We ran r²SCAN+rVV10 on tricarbonyl(trimethylenemethane)ruthenium adsorbed on a full inhibitor layer of acetic acid (bound by AcOH + OH* → C2H3O2* + H2O; 4.5 per nm²) on hydroxylated (-111) surface of monoclinic ZrO2, with 4.5 bridging OH groups per nm² (surface cell area 1.33 nm²) and found that its shortest distance from the molecule's O to the surface's Zr is 2.60 Å, its height of the precursor's Ru above the undisturbed layer's top heavy atom is 1.4 Å and its net Bader charge of the adsorbed molecule is -0.01 e.